{"formula": "stannite Cu2GeHgS4", "sg": "#121", "case": "point defect Pd_Cu, substitution level 1/8", "xc": "r²SCAN0", "theoretical widest band gap in the vicinity of the Fermi level [eV]": 0.384, "theoretical E_LUMO − E_HOMO [eV]": 0.000, "observed": "undoped Cu2GeHgS4 (high-temperature orthorhombic, Pmn21): band gap = 1.6 eV"}
{"formula": "Cu6BiSbTe8", "sg": "Amm2", "xc": "PBEsol", "mean atomic volume [Å3/atom]": 27.5}